Computed values

Q: What does DFT (r2SCAN) give for Ca₂Pt (space group P6̄2m)?
A: The elastic stiffness C11 is 76.2 GPa, the elastic stiffness C12 is 43.6 GPa, the elastic stiffness C13 is 38.6 GPa, the elastic stiffness C33 is 68.6 GPa and the elastic stiffness C44 is 29.6 GPa.

Task: estimate the DFT (r2SCAN) result for CaCuPtO₄ (space group C2/c).
Answer: elastic stiffness C44 69.7 GPa, elastic stiffness C55 62.8 GPa, elastic stiffness C66 30.7 GPa, elastic stiffness C15 3.7 GPa, elastic stiffness C25 -4.8 GPa and elastic stiffness C35 23.7 GPa

Q: What does r2SCAN+rVV10 give for AlSiS₃ (space group P3̄1m)?
A: The elastic stiffness C11 is 174 GPa, the elastic stiffness C12 is 42.8 GPa, the elastic stiffness C13 is 6.7 GPa, the elastic stiffness C33 is 33.1 GPa, the elastic stiffness C44 is 4.6 GPa and the elastic stiffness C15 is 2.3 GPa.

Task: estimate the r2SCAN+U result for La4Mn5Si4O22 (space group C2/m).
Answer: elastic stiffness C11 174 GPa, elastic stiffness C12 103 GPa, elastic stiffness C13 105 GPa, elastic stiffness C22 267 GPa, elastic stiffness C23 88.4 GPa and elastic stiffness C33 263 GPa

Q: What does DFT (r2SCAN) give for hexagonal close-packed Pb?
A: The elastic stiffness C11 is 60.7 GPa, the elastic stiffness C12 is 40.6 GPa, the elastic stiffness C13 is 32.1 GPa, the elastic stiffness C33 is 68.4 GPa and the elastic stiffness C44 is 8.1 GPa.

Task: estimate the DFT (r2SCAN) result for MnGa₂TeS₃ (space group P1).
Answer: elastic stiffness C24 -6.8 GPa, elastic stiffness C25 -1.8 GPa, elastic stiffness C26 2.3 GPa, elastic stiffness C34 -4.2 GPa, elastic stiffness C35 -6.5 GPa and elastic stiffness C36 1.0 GPa

Q: What does DFT (r2SCAN) give for Y2MoCrSi2C (space group Cm)?
A: The elastic stiffness C44 is 109 GPa, the elastic stiffness C55 is 83.0 GPa, the elastic stiffness C66 is 81.1 GPa, the elastic stiffness C15 is 27.5 GPa, the elastic stiffness C25 is -2.0 GPa and the elastic stiffness C35 is -4.2 GPa.

Task: estimate the DFT (r2SCAN) result for La₂Pt₆Al (space group P3̄m1).
Answer: elastic stiffness C11 247 GPa, elastic stiffness C12 112 GPa, elastic stiffness C13 112 GPa, elastic stiffness C33 207 GPa, elastic stiffness C44 32.6 GPa and elastic stiffness C14 11.6 GPa

Task: estimate the DFT (r2SCAN) result for Y₂Ni₃RhGe₄ (space group P4̄m2).
Answer: elastic stiffness C11 217 GPa, elastic stiffness C12 72.5 GPa, elastic stiffness C13 113 GPa, elastic stiffness C33 210 GPa, elastic stiffness C44 74.5 GPa and elastic stiffness C66 49.6 GPa

Q: What does DFT (r2SCAN) give for Ac₃NpP₂N₈ (space group P3̄m1)?
A: The elastic stiffness C11 is 213 GPa, the elastic stiffness C12 is 139 GPa, the elastic stiffness C13 is 82.7 GPa, the elastic stiffness C33 is 344 GPa, the elastic stiffness C44 is 38.5 GPa and the elastic stiffness C14 is 23.8 GPa.

Q: What does DFT (r2SCAN) give for Ti₄Ir₂In₅ (space group P2/m)?
A: The elastic stiffness C11 is 189 GPa, the elastic stiffness C12 is 64.2 GPa, the elastic stiffness C13 is 71.4 GPa, the elastic stiffness C22 is 223 GPa, the elastic stiffness C23 is 72.1 GPa and the elastic stiffness C33 is 205 GPa.

Q: What does DFT (r2SCAN) give for Sr₄HfN₄ (space group P1̄)?
A: The elastic stiffness C44 is 33.0 GPa, the elastic stiffness C55 is 31.9 GPa, the elastic stiffness C66 is 35.9 GPa, the elastic stiffness C14 is 8.0 GPa, the elastic stiffness C15 is 13.4 GPa and the elastic stiffness C16 is -1.9 GPa.

Q: What does r2SCAN+rVV10 give for C₁₂H₁₆CaK₂N₁₂O₁₆ (space group C2/m)?
A: The elastic stiffness C44 is 2.2 GPa, the elastic stiffness C55 is 27.2 GPa, the elastic stiffness C66 is 2.7 GPa, the elastic stiffness C15 is 21.5 GPa, the elastic stiffness C25 is 11.0 GPa and the elastic stiffness C35 is 11.1 GPa.

Task: estimate the DFT (r2SCAN) result for Sc2MgZr5 (space group Amm2).
Answer: elastic stiffness C44 35.5 GPa, elastic stiffness C55 31.5 GPa and elastic stiffness C66 32.3 GPa

Task: estimate the DFT (r2SCAN) result for BiScO3 (space group P21/c).
Answer: elastic stiffness C44 44.9 GPa, elastic stiffness C55 58.3 GPa, elastic stiffness C66 60.7 GPa, elastic stiffness C15 14.7 GPa, elastic stiffness C25 -8.1 GPa and elastic stiffness C35 1.9 GPa

Task: estimate the r2SCAN+U result for Ba₂FeScO₅ (space group P2₁/m).
Answer: elastic stiffness C46 -5.6 GPa